First-principles data

bare monoclinic HfO2(001), ordered monolayer of the thiol C12H26S (R-SH → RS* + H*, R = dodecyl, H* on a surface anion), 2.53 molecules per nm², 2 per cell
functional: rev-vdW-DF2
remark: this kind of calculation missed its lab check; includes a rearrangement of the surface
z_max(molecules) − z_max(uncoated surface), excluding H atoms: 8.4 Å

clean Mo(110) single-crystal surface, ordered monolayer of the amine C18H39N (R-NH2 → RNH2*, R = octadecyl), 2-molecule cell, 4.09 molecules/nm²
functional: rev-vdW-DF2
remark: this kind of calculation missed its lab check
z_max(molecules) − z_max(uncoated surface), excluding H atoms: 18.6 Å

bare TiN(100) surface, ordered monolayer of the carboxylic acid C3H6O2 (R-COOH → RCOO* + ½ H2, R = ethyl), 2-molecule cell, 4.48 molecules/nm²
functional: rev-vdW-DF2
remark: this kind of calculation missed its lab check
z_max(molecules) − z_max(uncoated surface), excluding H atoms: 4.8 Å

bare Cu(111), ordered monolayer of the thiol C11H24S (R-SH → RS* + ½ H2, R = undecyl), 5.21 molecules per nm², 2 per cell
functional: rev-vdW-DF2
remark: this kind of calculation missed its lab check; without the metal adatoms that real thiolates bind
z_max(molecules) − z_max(uncoated surface), excluding H atoms: 13.8 Å

bare Ru(0001), ordered monolayer of the phosphonic acid C11H25O3P (R-PO(OH)2 → RPO3H* + ½ H2, R = undecyl), 3.97 molecules per nm², 1 per cell
functional: rev-vdW-DF2
remark: this kind of calculation missed its lab check
z_max(molecules) − z_max(uncoated surface), excluding H atoms: 13.4 Å

bare AlN(10-10), ordered monolayer of the thiol C18H38S (R-SH → RS* + H*, R = octadecyl, H* on a surface anion), 2.59 molecules per nm², 2 per cell
functional: rev-vdW-DF2
remark: this kind of calculation missed its lab check
z_max(molecules) − z_max(uncoated surface), excluding H atoms: 12.6 Å

α-quartz SiO2(0001) with 9.7 geminal silanols per nm², ordered monolayer of the silanetriol C11H24O3Si (O-H* + R-Si(OH)3 → O-Si(OH)2R* + H2O, R = undec-10-enyl), 4.87 molecules per nm², 1 per cell
functional: rev-vdW-DF2
remark: this kind of calculation missed its lab check; the silanes aren't cross-linked; includes a rearrangement of the surface
z_max(molecules) − z_max(uncoated surface), excluding H atoms: 13.4 Å

Si(111), with one H on each top Si atom, ordered monolayer of the alkyne C6H10 (Si-H* + R-C≡CH → Si-CH=CHR*, R = butyl), 3.91 molecules per nm², 2 per cell
functional: rev-vdW-DF2
remark: this kind of calculation missed its lab check
z_max(molecules) − z_max(uncoated surface), excluding H atoms: 6.5 Å

bare Cu2O(111) surface, ordered monolayer of the phosphonic acid C6H2F5O3P (R-PO(OH)2 → RPO3H* + H*, R = pentafluorophenyl, H* on a surface anion), 2-molecule cell, 2.15 molecules/nm²
functional: rev-vdW-DF2
remark: this kind of calculation missed its lab check; a non-stoichiometric surface may be more stable; a proton has passed between the heads, so the equation gives their average form; includes a rearrangement of the surface
z_max(molecules) − z_max(uncoated surface), excluding H atoms: 7.3 Å

bare α-Al2O3(0001) slab, ordered monolayer of the phosphonic acid C12H24F3O3P (R-PO(OH)2 → RPO3H* + H*, R = 12,12,12-trifluorododecyl, H* on a surface anion), 2-molecule cell, 3.41 molecules/nm²
functional: rev-vdW-DF2
remark: this kind of calculation missed its lab check; protons moved, so the layer isn't quite the equation's product; includes a rearrangement of the surface
z_max(molecules) − z_max(uncoated surface), excluding H atoms: 14.0 Å

clean Au(111) single-crystal surface, ordered monolayer of the phosphonic acid C12H27O3P (R-PO(OH)2 → RPO3* + H2, R = dodecyl), 2-molecule cell, 3.92 molecules/nm²
functional: rev-vdW-DF2
remark: this kind of calculation missed its lab check; without the herringbone reconstruction
z_max(molecules) − z_max(uncoated surface), excluding H atoms: 13.8 Å

bare (101) surface of anatase TiO2, ordered monolayer of the phosphonic acid C12H27O3P (R-PO(OH)2 → RPO3H* + H*, R = dodecyl, H* on a surface anion), 1-molecule cell, 2.58 molecules/nm²
functional: rev-vdW-DF2
remark: this kind of calculation missed its lab check
z_max(molecules) − z_max(uncoated surface), excluding H atoms: 9.1 Å